First-principles data

[HISS] ordered Hf0.5Zr0.5O2 [Pc, monoclinic], C substituting for O, O site, 2 Hf + 2 Zr neighbours at a mean 2.19 Å, net moment 0 μB at charge +2 and 1 μB at charge +1, metastable form at charge +1 (remark: it has rearranged away from the named sites; one charge is never the lowest (negative U); the host also self-traps holes; such values missed their lab check): vertical emission energy if radiative (hole capture at charge +1) = 3.89 eV, vertical photoionization energy (hole release from charge +2) = 6.18 eV
[DD-r2SCAN] InGaZnO4 (indium gallium zinc oxide) [P2/m, monoclinic], N–vacancy defect pair (N_O–Va_Zn), ordered cation arrangement, on O coordinated by 3 In and 1 Zn at 2.12 Å on average, and after one-electron capture on O coordinated by 2 Ga and 2 Zn at 1.99 Å on average, magnetization 0 μB in charge state +3, 1 μB in charge state +2 (remark: it has rearranged away from the named sites; the same atoms are lower as another defect; an unsure charge correction; such values missed their lab check): vertical emission energy if radiative (electron capture at charge +3) = 0.20 eV, vertical photoionization energy (electron release from charge +2) = 3.49 eV, vertical emission energy if radiative (hole capture at charge +2) = 0.60 eV, vertical photoionization energy (hole release from charge +3) = 3.88 eV
[HSE06] 3C-carborundum, Si self-interstitial, total magnetic moment 1 μB for q = +1 and 0 μB for q = 0 (remark: one charge is never the lowest (negative U); such energies were too low in their lab check): vertical emission energy if radiative (electron capture at charge +1) = 0.43 eV, vertical photoionization energy (electron release from charge 0) = 1.00 eV, vertical emission energy if radiative (hole capture at charge 0) = 1.22 eV, vertical photoionization energy (hole release from charge +1) = 1.80 eV
[DD-r2SCAN] monoclinic zirconium oxide, C substituting for O, 3-coordinate O site, mean O–Zr bond length 2.09 Å, spin-only moments 1 μB (charge +3) and 2 μB (charge +2) (remark: it has rearranged away from the named sites; one charge is never the lowest (negative U); the spin is unsure; the host also self-traps holes; such values missed their lab check): vertical emission energy if radiative (hole capture at charge +2) = 1.23 eV
[DD-r2SCAN] diamond (carbon), vacancy–H defect pair (Va_C–H_i), total magnetic moment 2 μB for q = -1 and 1 μB for q = -2 (remark: such values missed their lab check): vertical emission energy if radiative (electron capture at charge -1) = 0.84 eV, vertical photoionization energy (electron release from charge -2) = 1.11 eV, vertical emission energy if radiative (hole capture at charge -2) = 4.48 eV, vertical photoionization energy (hole release from charge -1) = 4.75 eV
[r2SCAN] diamond cubic elemental silicon [Fd-3m, cubic], Ge–C defect pair (Ge_Si–C_i), total magnetic moment 1 μB for q = +1 and 0 μB for q = 0 (remark: such energies were too low in their lab check): vertical emission energy if radiative (electron capture at charge +1) = 0.56 eV, vertical photoionization energy (electron release from charge 0) = 0.73 eV, vertical photoionization energy (hole release from charge +1) = 0.21 eV
[HSE06] α-aluminium oxide, Ni interstitial, total magnetic moment 1 μB for q = +3 and 2 μB for q = +2 (remark: such energies were too low in their lab check): vertical emission energy if radiative (electron capture at charge +3) = 6.04 eV, vertical photoionization energy (hole release from charge +3) = 2.08 eV